According to r2SCAN, Li2LuBiTe4 (P2/m, #10) has a heat of formation of -1.0 eV/atom.

At the SevenNet-0 (machine-learned potential) level, Cd2Ni3Si (R-3m, #166) shows an average volume per atom of 14 Å³ per atom.

At the r2SCAN level, RbCdP (P63/mmc) shows a frequency of the lowest Γ-point optical mode (negative values denote imaginary frequencies) of 45.72 cm^-1, an orientation-averaged phonon thermal conductivity at 300 K of 2.442 W/(m·K), a lattice thermal conductivity κ⊥ (normal to c) at 300 K of 2.957 W/(m·K), a lattice thermal conductivity in the c direction at 300 K of 1.413 W/(m·K) and a directionally averaged lattice thermal conductivity at 300 K without isotope scattering of 2.478 W/(m·K).

At the HSE06 level, Y4Ti4Ga3Ge (I4mm, #107) shows an electronic density of states near the Fermi level (within about 0.4 eV) of 0.599 states/eV per atom, a spin polarisation in the vicinity of the Fermi level of -13.06 % and a maximum spin magnetic moment on a single atom of 0.882 μ_B.

At the B3PW91 level, Ga2AlP2As (I-4m2, #119) (at 1 GPa) shows a calculated energy gap of 2.6 eV.

At the PET-OMat-S (machine-learned potential) level, NaAlO2 (sodium aluminate) (I-42d, #122) (on the lattice of NaGaO2) shows a frequency of the lowest Γ-point optical mode (negative values denote imaginary frequencies) of 109.2 cm^-1.

According to r2SCAN, GaAlBAs3 (P3m1, #156) (-1.5% biaxial strain in the (0001) plane) has a strain perpendicular to the (0001) plane of 0.607 %.

At the PET-OMat-S (machine-learned potential) level, Ni2GaSi (P4/mmm, #123) shows a bulk elastic modulus of 156 GPa.

According to HSE06, Cd2Al2O5 (Ima2, #46) (on the lattice of Ca2Al2O5) has a calculated direct gap Eg,dir of 2.363 eV.

At the PBEsol level, KTlCu4Nb2S8 (Pm, #6) (-1% biaxial strain in the (100) plane) (remark: without LO-TO splitting) shows a maximum zone-center phonon frequency (no LO-TO splitting) of 446 cm^-1.

At the MACE-MPA-0 (machine-learned potential) level, Mn3CoSn8 (P422, #89) (remark: without LO-TO splitting) shows a maximum zone-center phonon frequency (no LO-TO splitting) of 176 cm^-1.

According to N12, Al4P2AsSb (Amm2, #38) (remark: doubtful) has a one-third of the trace of the high-frequency dielectric tensor of 9.122 and a directionally averaged long-wavelength refractive index of 3.020.